DFT results

tetragonal Sr₇Ca₄W₂Re₂O₂₄ in I4₁/a
functional: r2SCAN
density: 5.88 g/cm³
energy above competing phases: 30 meV/atom
cohesive energy: 5.93 eV/atom

orthorhombic YBiAl₂O₆ in Pmc2₁
functional: r2SCAN
density: 7.08 g/cm³
energy above competing phases: 50 meV/atom
cohesive energy: 6.00 eV/atom

Os4Te3Se5 in Pm
functional: r2SCAN+rVV10
density: 10.58 g/cm³
energy above competing phases: 46 meV/atom
cohesive energy: 4.81 eV/atom

cubic nickel(II) sulfide in Fm-3m
functional: r2SCAN
density: 4.51 g/cm³
energy above competing phases: 80 meV/atom
cohesive energy: 4.21 eV/atom
states at Fermi level: 0.87 per eV per atom
experiment: NiS (phase not stated): density 5500 kg/m³, or 5.5 g/cm³, cohesive energy 797 kJ/mol (heats of formation)

rhombohedral Mo₁₆S₃₁ in R3m
functional: r2SCAN+rVV10
density: 4.90 g/cm³
energy above competing phases: 33 meV/atom
cohesive energy: 5.02 eV/atom

Mn2GeSi in P21
functional: r2SCAN
density: 6.92 g/cm³
energy above competing phases: 112 meV/atom
cohesive energy: 3.92 eV/atom
states at Fermi level: 0.35 per eV per atom

orthorhombic Mg₂CdV₂O₈ in Cmce
functional: r2SCAN
density: 4.24 g/cm³
energy above competing phases: 11 meV/atom
cohesive energy: 5.37 eV/atom

SnGe4Se5 in R3m
functional: r2SCAN+rVV10
density: 5.61 g/cm³
energy above competing phases: 61 meV/atom
cohesive energy: 3.55 eV/atom

monoclinic Ta₅Nb₄Ni₂₈ in P2₁/m
functional: r2SCAN
density: 10.94 g/cm³
energy above competing phases: 8 meV/atom
cohesive energy: 5.59 eV/atom
states at Fermi level: 0.65 per eV per atom

rhombohedral GeSb₂Te in R3m
functional: r2SCAN+rVV10
density: 6.19 g/cm³
energy above competing phases: 39 meV/atom
cohesive energy: 3.05 eV/atom

tetragonal BiMgGaS₄ in P4/nnc
functional: r2SCAN+rVV10
density: 4.52 g/cm³
energy above competing phases: 97 meV/atom
cohesive energy: 3.67 eV/atom

hexagonal Li₃Al₂Ge₃ in P6₃/mcm
functional: r2SCAN
density: 3.56 g/cm³
energy above competing phases: 204 meV/atom
cohesive energy: 3.09 eV/atom
states at Fermi level: 0.26 per eV per atom

tetragonal In₅SbTe₄ in I4/mmm
functional: r2SCAN+rVV10
density: 6.86 g/cm³
energy above competing phases: 50 meV/atom
cohesive energy: 2.95 eV/atom
states at Fermi level: 0.34 per eV per atom

CoMn5S4 in Pm
functional: r2SCAN
density: 4.57 g/cm³
energy above competing phases: 211 meV/atom
cohesive energy: 3.99 eV/atom

Cu2Pd2O3 in I41/amd
functional: r2SCAN+U
density: 6.99 g/cm³
energy above competing phases: 85 meV/atom

cubic BaPbTiNbO₆ in F-43m
functional: r2SCAN
density: 7.41 g/cm³
cohesive energy: 6.11 eV/atom
states at Fermi level: 0.24 per eV per atom

hexagonal ZrBeB in P-6m2
functional: r2SCAN
density: 5.23 g/cm³
energy above competing phases: 19 meV/atom
cohesive energy: 5.86 eV/atom
states at Fermi level: 0.35 per eV per atom

orthorhombic TiPtSi in Pnma, NSP calculation
functional: HSE06
density: 10.27 g/cm³

LiMg2Ga2AlTe5 in Cmcm
functional: r2SCAN+rVV10
density: 4.22 g/cm³
cohesive energy: 3.20 eV/atom

orthorhombic ZnIn₂As₂I₂ in Pmn2₁
functional: r2SCAN+rVV10
density: 5.22 g/cm³
energy above competing phases: 67 meV/atom
cohesive energy: 2.71 eV/atom

Mg3Ni20B6 in Fm-3m
functional: PBEsol
density: 7.64 g/cm³
energy above competing phases: -9 meV/atom
states at Fermi level: 0.50 per eV per atom

rhombohedral Li₃Ti₄SbO₁₂ in R3
functional: r2SCAN
density: 4.36 g/cm³
energy above competing phases: 11 meV/atom
cohesive energy: 5.82 eV/atom

cubic PtSiS in P2₁3
functional: r2SCAN+rVV10
density: 8.72 g/cm³
energy above competing phases: 36 meV/atom
cohesive energy: 5.47 eV/atom

MnVO3 in Cc
functional: r2SCAN+U
density: 4.92 g/cm³
energy above competing phases: 63 meV/atom